First-principles data

Crystal & Space group & Case & Functional & Remark & Result \\
\hline
ZnPtSr & #62 & cadmium-on-zinc substitution, dopant: Cd, 12.5% & r2SCAN meta-GGA & - & unit-cell parameter a 7.445 Å; length of lattice vector b 4.533 Å; lattice parameter c 7.849 Å; mean dopant-site bond length (CN = 4) 2.810 Å; volumetric strain based on volume per atom 1.502 % \\
HfS3 & #11 & indium-on-sulfur substitution (site 3 of 3), 1/24 substitution & DFT-LDA & doubtful & total spin moment ms of the cell 0.306 μ_B; largest single-site spin moment (m_max) 0.052 μ_B \\